Calculated properties

| Crystal | Space group | Case | Functional | Transverse strain (perpendicular to the load and to [010], at 1% tensile strain) [%] | Transverse strain (perpendicular to the load and to [010], at 2.5% tensile strain) [%] | Transverse strain (perpendicular to the load and to [010], at 5% tensile strain) [%] | Transverse strain (perpendicular to the load and to [010], at 7.5% tensile strain) [%] | Transverse strain (perpendicular to the load and to [010], at 10% tensile strain) [%] | Transverse strain (perpendicular to the load and to [010], at 12.5% tensile strain) [%] |
|---|---|---|---|---|---|---|---|---|---|
| tungsten | Im-3m | ordered Rh-for-W substitution (1 per 16 W sites), charge-neutral W15Rh cell with Pm-3m symmetry, uniaxial tensile loading along [100], all other stress components relaxed to zero | r2SCAN meta-GGA | -0.3 | -0.7 | -1.5 | -2.2 | -3.0 | -3.9 |